Calculated properties

The etch step (*NH)3SiF + CH3F(g) → (*NH)2SiF2 + *NH(CH3) (CH3F breaking the Si-N back bond; NH in place of three of the site's O neighbours) on α-cristobalite SiO2(101) with 4.9 single silanols per nm² (1.63 nm² cell) was studied in r2SCAN+rVV10 (remark: not checked against measurements), where its adsorption energy of the reactant in the initial state, negative when bound equals -0.39 eV and its reaction energy relative to the separated reactants equals -0.62 eV.

An O atom (bonded to 4 Zn; 3.75 Å from the defect) at an O vacancy holding two H (charge 0; as two H on metals; the missing O was bonded to 1 In, 1 Ga and 2 Zn; nearest metals Ga at 1.9 Å, Zn at 2.1 Å, Zn at 3.1 Å, In at 3.3 Å and In at 3.4 Å) in melt-quenched amorphous InGaZnO4 (quench rate 270 K/ps) was studied in HSE06 on r2SCAN geometries (remark: such values missed their lab check; a learned potential made the glass; includes a lasting rearrangement of the glass), where its ¹⁷O quadrupolar coupling constant C_Q equals -2.30 MHz.